Calculated properties

Formula  System  Method  Remark  ⁶⁷Zn NMR quadrupolar coupling parameter C_Q [MHz]
amorphous In-Zn oxide (In:Zn = 1:2)  Zn atom (bonded to 4 O; 3.40 Å from the defect) at interstitial H (charge -1; as a hydroxyl; nearest metals Zn at 2.2 Å, In at 2.5 Å, Zn at 2.5 Å, Zn at 2.6 Å and Zn at 2.7 Å)  HSE06 on r2SCAN geometries  such values missed their lab check; a learned potential made the glass; it may ionize in a larger cell; metals trap two of the electrons, and in HSE06 such forms are almost never as stable as charge +1; includes a lasting rearrangement of the glass  41.0